DFT results

crystal & symmetry & functional & remark & ω$_{max}$(Γ) [cm-1] \\
\hline
silver cobaltite & R$\bar{3}$m & r2SCAN meta-GGA & without LO-TO splitting & 574 \\
MgHfNi4 & F-43m & HSE06 hybrid DFT & without LO-TO splitting & 360 \\
FeV$_2$W & Fm$\bar{3}$m & MACE-MPA-0 (machine-learned potential) & without LO-TO splitting & 234 \\
CoCu & Pm$\bar{3}$m & PET-OMat-S (machine-learned potential) & without LO-TO splitting & 266 \\
Mn$_{2}$CdGa & P4/mmm, no. 123 & SevenNet-l3i5 (machine-learned potential) & without LO-TO splitting & 210 \\
B$_4$InP$_4$Sb & R3m & PET-OMAD-S (machine-learned potential) & without LO-TO splitting & 811 \\
Ca$_4$ClPSe$_2$ & I4/mmm & MACE-MPA-0 (machine-learned potential) & without LO-TO splitting & 237 \\
Al$_4$InN$_{12}$Sc$_6$Y & Cm & PET-OMAD-S+D3(BJ) (machine-learned potential) & without LO-TO splitting & 764 \\
ordered In$_{0.8}$Ga$_{0.2}$Sb$_{0.8}$As$_{0.2}$ & I$\bar{4}$m2 & MACE-MPA-0 (machine-learned potential) & without LO-TO splitting & 195 \\
BaCoO2 & P4/nmm & rigid-ion Morse (force field) & not the ground state; without LO-TO splitting & 598 \\
Ga3Se3S & R-3m & GGA-PBEsol & without LO-TO splitting & 292 \\
NbP$_2$Sc & P4/mmm & GGA-PBEsol & without LO-TO splitting & 398 \\
GeNbTa & I4/mmm & HSE12s & without LO-TO splitting & 263 \\
BaCoP$_2$Rh & I$\bar{4}$m2 & PET-OMat-S (machine-learned potential) & without LO-TO splitting & 367 \\
CdHg$_2$S$_2$Se & R3m & vdW-DF-cx & without LO-TO splitting & 288 \\
Hg$_2$LaZn & Fm$\bar{3}$m & GGA-PBEsol & without LO-TO splitting & 126 \\
Au$_2$NbSe & R$\bar{3}$m & GGA-PBEsol & without LO-TO splitting & 156 \\
Cl$_2$HTl & P2$_1$/m & rev-vdW-DF2 & without LO-TO splitting & 2338 \\
Ca$_3$Mo$_2$O$_7$ & I4/mmm & CHGNet 0.3.0 (machine-learned potential) & without LO-TO splitting & 615 \\
BiCuO$_2$ & Pma2 & DFT-LDA & without LO-TO splitting & 534 \\
Mg2Zn2Se3Te & P3m1 & GGA-PBEsol & without LO-TO splitting & 330 \\
GeP$_2$Pb & I$\bar{4}$2d & PET-MAD-S 1.6 (machine-learned potential) & without LO-TO splitting & 371 \\
GeMg$_3$O & Pm$\bar{3}$m & GGA-PBEsol & without LO-TO splitting & 419 \\
ordered Hf$_{0.2}$Zr$_{0.8}$N & I4/mmm & PET-MAD-S 1.6 (machine-learned potential) & without LO-TO splitting & 483 \\
C$_3$H$_5$AuIN & P2$_1$/m & rVV10 & without LO-TO splitting & 3038 \\
Ag$_7$Al & Fm$\bar{3}$m & PET-OMAD-S (machine-learned potential) & without LO-TO splitting & 195 \\
CoMn$_4$Pd$_{15}$ & P4/mmm & MACE-MPA-0 (machine-learned potential) & without LO-TO splitting & 197 \\
ordered Si$_{0.5}$Sn$_{0.5}$ & P$\bar{3}$m1 & GFN1-xTB (tight binding) & without LO-TO splitting & 492 \\
Cd1 K1 S4 Sn1 Tl1 & #23 & GGA-PBEsol & without LO-TO splitting & 342 \\
MoNbCo2Si4 & P-4m2 & SevenNet-0 (machine-learned potential) & without LO-TO splitting & 375 \\
NiPtZn$_7$ & Fmm2 & MACE-MPA-0 (machine-learned potential) & without LO-TO splitting & 178 \\
Ba$_2$In$_4$IrPt & Amm2 & PET-OMat-S (machine-learned potential) & without LO-TO splitting & 140 \\